Task: estimate the GGA-PBE result for Mn<sub>4</sub>CaBa<sub>3</sub>O<sub>12</sub> in P-3m1 (remark: not the ground state).
Answer: net magnetic moment μ 0.60 Bohr magnetons per atom